Simulation summary

[r2SCAN] SnAu₂Ag₂ in P4/mbm, no. 127: calculated band gap = 0.00 eV
[r2SCAN+rVV10] SnAs3Te6 in P21/m: calculated band gap = 0.00 eV
[r2SCAN+rVV10] PtNaCsCl₆ in P312, no. 149: energy above hull = 89 meV/atom, cohesive energy = 3.16 eV/atom, density = 3.23 g/cm³, formation energy with spin-orbit coupling = -1.404 eV/atom
[HSE06] Ag₂SbAsS₄ in Imma, no. 74: calculated least direct gap = 1.30 eV, calculated band gap with spin-orbit coupling = 0.30 eV, calculated least direct gap with spin-orbit coupling = 1.28 eV
[r2SCAN] NbLaAsO in P4/nmm, no. 129: largest spin moment within a sphere = 0.16 μB
[r2SCAN shifted to the HSE06 gap] Ir₃Sr₂O₈ in C2/m, no. 12: refractive index at long wavelengths = 2.86, electronic permittivity = 8.19, refractive index at 589 nm = 1.84, birefringence at long wavelengths = 1.309, birefringence at 589 nm = 0.480, onset of direct absorption at 1 per μm = 1.52 eV
[r2SCAN+rVV10] BaGeTe₂ in C2/c, no. 15: elastic constant (C46) = 0.6 GPa
[r2SCAN] La6MgZn in I4/mmm: states at the Fermi level per eV per atom of its element (La 5d) = 0.75, states at the Fermi level per eV per atom of its element (La 4f) = 0.086, states at the Fermi level per eV per atom of its element (Zn 3d) = 0.010